Calculated properties

LAK on r2SCAN geometries run on amorphous InGaO_x (In/Ga = 1/2), O atom (bonded to 2 In and 2 Ga at 1.87 to 2.38 Å), quenched, defect-free, sample ID 2 (remark: such values missed their lab check; a learned potential made the glass) finished: C_Q(¹⁷O) = 2.64 MHz
LAK on r2SCAN geometries run on amorphous InZnO_x (In/Zn = 1/3), O atom (bonded to 3 In; to 4 In without the defect; 2.74 Å from the defect) at an O vacancy holding two H (charge 0; as two H on metals; the missing O was bonded to 2 In and 2 Zn; nearest metals Zn at 1.9 Å, Zn at 2.3 Å, In at 2.4 Å, In at 2.6 Å and Zn at 2.7 Å) (remark: such values missed their lab check; a learned potential made the glass; includes a lasting rearrangement of the glass) finished: C_Q(¹⁷O) = -3.96 MHz
HSE06 on r2SCAN geometries run on amorphous mixed oxide of indium, gallium and zinc in the atomic proportions 5:1:3, O atom (bonded to 2 In and 1 Zn; 2.92 Å from the defect) at an O vacancy holding two H (charge +2; as one H on metal and a hydroxyl; the missing O was bonded to 3 In and 1 Zn; nearest metals In at 2.1 Å, In at 2.1 Å, In at 2.6 Å, Zn at 2.7 Å and In at 3.6 Å) (remark: such values missed their lab check; a learned potential made the glass; includes a lasting rearrangement of the glass) finished: C_Q(¹⁷O) = 3.51 MHz
r²SCAN run on a-InGaZnO4 (cooling rate 270 K/ps), O atom (bonded to 2 In and 1 Ga; to 3 In and 1 Ga without the defect; 3.66 Å from the defect) at interstitial H (charge +1; as a hydroxyl; nearest metals Ga at 2.4 Å, Ga at 2.6 Å, In at 2.7 Å, In at 2.8 Å and Ga at 2.9 Å) (remark: such values missed their lab check; a learned potential made the glass) finished: C_Q(¹⁷O) = 3.48 MHz, asymmetry parameter of the nuclear quadrupole interaction = 0.52
HSE06 on r2SCAN geometries run on amorphous mixed oxide of indium, gallium and zinc in the atomic proportions 3:1:2, O atom (bonded to 3 In and 1 Zn; 2.60 Å from the defect) at interstitial H (charge -1; as H on metal; nearest metals In at 1.7 Å, Zn at 2.4 Å, Zn at 2.4 Å, Zn at 2.5 Å and In at 2.8 Å) (remark: such values missed their lab check; a learned potential made the glass; usually not the lowest form at this charge) finished: C_Q(¹⁷O) = -1.32 MHz
r²SCAN run on amorphous InZnO_x (In/Zn = 2/1), O atom (bonded to 5 In at 2.22 to 2.62 Å), quenched, defect-free, sample ID 1 (remark: such values missed their lab check; a learned potential made the glass) finished: C_Q(¹⁷O) = -1.03 MHz, asymmetry parameter of the nuclear quadrupole interaction = 0.88
r²SCAN run on amorphous In-Ga-Zn oxide (In:Ga:Zn = 2:1:1), O atom (bonded to 2 In and 1 Ga; 2.57 Å from the defect) at interstitial H (charge +1; as a hydroxyl; nearest metals Zn at 2.4 Å, Ga at 2.5 Å, In at 2.7 Å, Zn at 2.8 Å and Ga at 3.1 Å) (remark: such values missed their lab check; a learned potential made the glass) finished: C_Q(¹⁷O) = 3.41 MHz, asymmetry parameter of the nuclear quadrupole interaction = 0.50
r2SCAN with semicore states run on amorphous mixed oxide of indium, gallium and zinc in the atomic proportions 10:1:1, O atom (bonded to 3 In and 1 Zn at 1.97 to 2.36 Å), quenched, defect-free, sample ID 4 (remark: such values missed their lab check; a learned potential made the glass; the sign means little, as η is near 1) finished: C_Q(¹⁷O) = -1.33 MHz
r²SCAN run on amorphous GaZnO_x (Ga/Zn = 5/1), O atom (bonded to 3 Ga; 3.16 Å from the defect) (the lower in coupling of 2 such) at interstitial H (charge +1; as a hydroxyl; nearest metals Ga at 2.5 Å, Ga at 2.5 Å, Zn at 2.6 Å, Zn at 2.9 Å and Ga at 3.1 Å) (remark: such values missed their lab check; a learned potential made the glass) finished: C_Q(¹⁷O) = 3.51 MHz, asymmetry parameter of the nuclear quadrupole interaction = 0.81
r²SCAN run on amorphous In-Zn oxide (In:Zn = 1:1), O atom (bonded to 2 In and 1 Zn; 3.79 Å from the defect) at an O vacancy (charge 0; the missing O was bonded to 3 In and 1 Zn; nearest metals Zn at 1.9 Å, In at 2.1 Å, In at 2.2 Å, In at 2.7 Å and Zn at 3.3 Å) (remark: such values missed their lab check; a learned potential made the glass; the structure isn't a minimum in HSE06; it may ionize in a larger cell; the sign means little, as η is near 1) finished: C_Q(¹⁷O) = 3.63 MHz, asymmetry parameter of the nuclear quadrupole interaction = 0.97
LAK on r2SCAN geometries run on amorphous InGaO_x (In/Ga = 1/5), O atom (bonded to 1 In and 2 Ga; 2.54 Å from the defect) at an O vacancy holding one H (charge +1; as H on metal; the missing O was bonded to 1 In and 3 Ga; nearest metals Ga at 2.0 Å, In at 2.3 Å, Ga at 2.4 Å, Ga at 2.9 Å and In at 3.6 Å) (remark: such values missed their lab check; a learned potential made the glass) finished: C_Q(¹⁷O) = 4.22 MHz
r²SCAN run on amorphous In-Zn oxide (In:Zn = 5:1), O atom (bonded to 4 In; 3.04 Å from the defect) at interstitial H (charge -1; as a hydroxyl; nearest metals In at 2.7 Å, In at 2.8 Å, In at 2.8 Å, In at 2.8 Å and In at 2.9 Å) (remark: such values missed their lab check; a learned potential made the glass; metals trap two of the electrons, and in HSE06 such forms are almost never as stable as charge +1; includes a lasting rearrangement of the glass) finished: C_Q(¹⁷O) = 1.42 MHz, asymmetry parameter of the nuclear quadrupole interaction = 0.63